Calculated properties

hybrid DFT (HSE06) run on m-ZrO₂, S replacing O, charge -1, spin 1/2, on the O site with 3 Zr at a mean 2.09 Å, about C1 symmetry, nucleus: Zr with 6 O at 2.15 to 2.29 Å and 1 S at 2.42 Å, with the most spin (remark: hardly checked against measurements for such a metal; much of the isotropic part may be the PAW potential's error; the isotropic part is numerically unsure by about 3 MHz; the orbital term is left out, and may be large; the isotropic part lacks core polarization) finished: ⁹¹Zr hyperfine interaction tensor eigenvalue closest to zero = 39.0 MHz, intermediate-magnitude principal value of the ⁹¹Zr hyperfine tensor = 57.6 MHz, A(⁹¹Zr) principal value (largest in magnitude) = 77.4 MHz